Simulation summary

formula, case, theory, remark, "segregation energy at the most stable site, relative to a substitutional site in bulk Ru (negative = favorable segregation) [eV]"
Ta-doped Σ7 (213̄0)[0001] symmetric tilt grain boundary of hcp Ru, one solute atom per 0.61 nm², RPBE, the same calculation in r2SCAN missed its lab check, -0.97